First-principles data

KPtAg in Imma
functional: r²SCAN
bulk modulus B0: 73 GPa